{"formula": "gas-phase dissociative ionization e⁻ + Si(NMe2)2(OiPr) → Si(NMe2)2 + OiPr⁺ (rearranged) + 2 e⁻", "xc": "B2GP-PLYP-D3(BJ)//ωB97X-D3(BJ)", "remark": "not checked against measurements", "thermochemical threshold energy at 0 K [eV]": 8.64}
{"formula": "gas-phase dissociative ionization e⁻ + GeMe2(SiH3) → GeMe2⁺ + SiH3 + 2 e⁻", "xc": "PBE0-D3(BJ)//ωB97X-D3(BJ)", "remark": "not checked against measurements", "thermochemical threshold energy at 0 K [eV]": 9.74}
{"formula": "dissociative (e,2e) reaction of gas-phase BHBr leading to neutral BH and the Br⁺ ion", "xc": "ωB97M-V//ωB97X-D3(BJ)", "remark": "not checked against measurements", "thermochemical threshold energy at 0 K [eV]": 15.22}
{"formula": "gas-phase ion-pair formation e⁻ + MnMe → Mn⁺ + CH3⁻ + e⁻", "xc": "PBE0-D3(BJ)//ωB97X-D3(BJ)", "remark": "not checked against measurements; a ground state's spin is unsure", "thermochemical threshold energy at 0 K [eV]": 8.74}
{"formula": "gas-phase dissociative ionization e⁻ + SiH2Me2 → SiH2Me + CH3⁺ + 2 e⁻", "xc": "r2SCAN-D4//ωB97X-D3(BJ)", "remark": "not checked against measurements", "thermochemical threshold energy at 0 K [eV]": 13.67}
{"formula": "gas-phase dipolar dissociation e⁻ + RhO → Rh⁺ + O⁻ + e⁻", "xc": "B2GP-PLYP-D3(BJ)//ωB97X-D3(BJ)", "remark": "not checked against measurements; an atom's spin-orbit lowering may be too small", "thermochemical threshold energy at 0 K [eV]": 10.29}
{"formula": "the gas-phase dissociative ionization e⁻ + CrO2H2 → Cr(O)H2⁺ (rearranged) + O + 2 e⁻", "xc": "B2GP-PLYP-D3(BJ)//ωB97X-D3(BJ)", "remark": "not checked against measurements; the double hybrid and the other functionals disagree; spin-contaminated", "thermochemical threshold energy at 0 K [eV]": 14.87}
{"formula": "ion-pair production in the gas phase (e + Sb(NH₂)₂ → Sb(NH₂)⁺ + NH₂⁻ + e)", "xc": "CCSD(T)//ωB97X-D3(BJ)", "remark": "not checked against measurements", "thermochemical threshold energy at 0 K [eV]": 9.18}
{"formula": "dissociative electron attachment to gas-phase GaCl₂(OCH₂CF₃) yielding GaCl(OCH₂CF₃)⁻ + Cl", "xc": "r2SCAN-D4//ωB97X-D3(BJ)", "remark": "not checked against measurements", "thermochemical threshold energy at 0 K [eV]": 1.16}
{"formula": "gas-phase dissociative electron attachment e⁻ + SiF(NMe2) → SiF⁻ + NMe2", "xc": "r2SCAN-D4//ωB97X-D3(BJ)", "remark": "not checked against measurements", "thermochemical threshold energy at 0 K [eV]": 2.94}
{"formula": "gas-phase DEA reaction RuCl₃ + e⁻ → RuCl₂ + Cl⁻", "xc": "B2GP-PLYP-D3(BJ)//ωB97X-D3(BJ)", "remark": "not checked against measurements", "thermochemical threshold energy at 0 K [eV]": -1.09}
{"formula": "gas-phase ion-pair formation e⁻ + SnF4(thf) → SnF3(thf)⁺ + F⁻ + e⁻", "case": "thf: tetrahydrofuran", "xc": "ωB97M-V//ωB97X-D3(BJ)", "remark": "not checked against measurements", "thermochemical threshold energy at 0 K [eV]": 8.86}